Computed values

Task: estimate the B1WC result for Cs2Cd2SPo2 (space group C2/m).
Answer: calculated smallest valence-to-conduction band gap at the same k-point 1.790 eV

Q: What does GGA-PBEsol give for Ag2Al (space group Cmmm)?
A: The min. optical phonon freq. at Γ (imag. as negative) is 71.73 1/cm.

Task: estimate the r²SCAN result for ZrVW2 (space group P4/mmm).
Answer: basal-plane ρλ 4.980 10⁻¹⁶ Ω m² and ρλ product along [001] 9.676 10⁻¹⁶ Ω m²

Task: estimate the r²SCAN result for CsMgAuSeS (space group C2/m) (remark: doubtful).
Answer: orientationally averaged effective hole mass (harmonic average) 0.541 mₑ

Task: estimate the GGA-PBEsol result for Mg2CdZn3Te6 (space group P3m1) (+0.8% biaxial strain in the (0001) plane) (remark: without LO-TO splitting).
Answer: highest-frequency Γ mode without LO–TO splitting 283 1/cm

Task: estimate the r²SCAN result for ScTiAuGa (space group P4mm).
Answer: phonon-limited basal-plane resistivity at 300 K 36.54 μΩ·cm, phonon-limited resistivity along the c axis at 300 K 53.02 μΩ·cm, electron-phonon coupling strength λ 0.438 and electron mean free path λ (300 K) 3.468 nm

Task: estimate the GGA-PBEsol result for CsVTeSe2 (space group P-1).
Answer: compression modulus 12 GPa

Q: What does HSE give for Ti3Pt4 (space group I4/mmm) (uniaxially strained by +1.6% along [100])?
A: The DOS within ~0.2 eV of EF is 0.492 states/eV per atom, the strain energy is 1.495 meV atom⁻¹ and the uniaxial stress (+ tensile, − compressive) is 1.835 GPa.

Q: What does HSE give for ZnAl2SiN4 (space group Pm)?
A: The calculated bandgap is 3.91 eV.

Task: estimate the MACE-MPA-0 (machine-learned potential) result for ZrCdIn2 (space group P4/mmm).
Answer: G_Hill 40.87 GPa, Hill Young's modulus EH 104.7 GPa, elastic stiffness constant C11 112.0 GPa, elastic stiffness constant C12 56.91 GPa, elastic stiffness constant C13 63.42 GPa and elastic stiffness constant C33 129.7 GPa

Task: estimate the LDA result for W3Ti (space group Pm-3n).
Answer: calculated bandgap 0.00 eV

Q: What does LDA (VWN) give for Sn2Pb2SSe2Te (space group Pmm2) (remark: doubtful: it includes the strain energy of another functional's geometry)?
A: The ΔH_mix relative to Pb4SSe2Te (Pmm2) and Sn4SSe2Te (Pmm2) is 11.13 meV atom⁻¹.

Task: estimate the GGA-PBEsol result for Mo3Co (space group Cmmm).
Answer: formation energy 0.06 eV per atom

Q: What does HSE give for RbAgH2I4 (space group I222) (remark: without LO-TO splitting)?
A: The highest-frequency Γ mode without LO–TO splitting is 650 1/cm.

Q: What does HSE give for NaMoGa2F6 (space group Fm-3m)?
A: The mass density is 3.959 g/cm^3, the nearest-neighbor distance averaged over all atoms is 2.257 Å, the lattice constant a is 8.549 Å and the mean bond length between the Ga site and its 12 nearest neighbours is 3.024 Å.

Q: What does HSE give for TaGeP (space group P4/nmm)?
A: The min. optical phonon freq. at Γ (imag. as negative) is 84.66 1/cm.